First-principles data

When TiFeSi [P-62m] (no spin) is calculated with r²SCAN, the density is 5.72 g cm⁻³, the cohesive energy (E_coh) is 5.22 eV per atom and the N(EF) is 0.67 per eV per atom. In experiments on TiFeSi (ordered Fe2P-type superstructure, orthorhombic, Ima2), the density is 5.57 g/cm³ (directly measured density).

When Ni4ZnP3 [Pm] is calculated with r²SCAN, the shear modulus G is 64 GPa and the modulus of elasticity is 168 GPa.

When Cs2PdBr4 [P4/mmm] is calculated with r²SCAN+rVV10 (remark: the crystal is unstable), the energy of decomposition with release of solid Br is 0.66 eV per Br atom.

We ran r²SCAN on SrNi2GeP [P4/nmm] and found that its formation energy with respect to competing phases is 26 meV atom⁻¹ and its N(EF) is 0.60 per eV per atom.